Computed values

r2SCAN+U predicts that Mn2PbF6 (P-31m) (remark: the magnetic order is undecided) has a total magnetic moment per atom of 0.00 μ_B/atom.
TASK gives Cs3YTe3 (C2/m) a calculated energy band gap of 3.44 eV.